Within HSE06, MnS2 [Pa-3] (-2.25% uniaxial strain along [111]) is found to have a largest single-site spin moment (m_max) of 1.126 Bohr magnetons. As measured, unstrained MnS2 (pyrite, Pa-3) has an ordered moment of 5 μB (for Mn). Within PBEsol, Ruddlesden–Popper Cl2Co2O5Sr3 (+1% biaxial strain in the (001) plane) (remark: doubtful) is found to have a largest single-site spin moment (m_max) of 1.326 Bohr magnetons. Li2O3V [Cc] (spins alternating (100) planes) was studied in r2SCAN, where its largest single-site spin moment (m_max) equals 0.767 Bohr magnetons. O15Sr5Ta2V2 [P-3m1] was studied in PBE+U, where its largest single-site spin moment (m_max) equals 0.000 Bohr magnetons.